[PBEsol+DMFT] Co4Pd3Ir in Immm: largest persistent d-electron local moment in the paramagnet = 1.569 μB, largest instantaneous d-shell magnetic moment = 1.879 μB, m*/m_band = 4.282
[PBEsol+DMFT] MnCo2Al in Fm-3m, under biaxial strain of +1.6% in the (110) plane, other dimensions fixed: largest persistent d-electron local moment in the paramagnet = 3.242 μB, largest instantaneous d-shell magnetic moment = 3.465 μB
[PBEsol+DMFT] Co2PtPd in P4/mmm, ε_[001] = -0.5%, uniaxial: largest persistent d-electron local moment in the paramagnet = 1.797 μB, largest instantaneous d-shell magnetic moment = 1.943 μB
[PBEsol+DMFT] LaTiO3 in P63/mmc: largest persistent d-electron local moment in the paramagnet = 0.514 μB, largest instantaneous d-shell magnetic moment = 1.347 μB, m*/m_band = 1.819
[PBEsol+DMFT] Fe3Au5 in Cmmm: largest persistent d-electron local moment in the paramagnet = 2.793 μB, largest instantaneous d-shell magnetic moment = 2.881 μB
[PBEsol+DMFT] Ni2CoPb in F-43m, lattice fixed to that of Ni2CoSn: largest persistent d-electron local moment in the paramagnet = 0.508 μB, largest instantaneous d-shell magnetic moment = 1.436 μB, m*/m_band = 1.780
[PBEsol+DMFT] Mn5Ga2Ge in I-4m2, under biaxial strain of -1% in the (001) plane (remark: not the ground state): largest persistent d-electron local moment in the paramagnet = 2.190 μB, largest instantaneous d-shell magnetic moment = 2.775 μB
[PBEsol+DMFT] RuPtAl2 in P4/mmm, P4/mmm ordering, 67% unlike pairs: largest persistent d-electron local moment in the paramagnet = 0.032 μB, largest instantaneous d-shell magnetic moment = 1.362 μB, m*/m_band = 1.064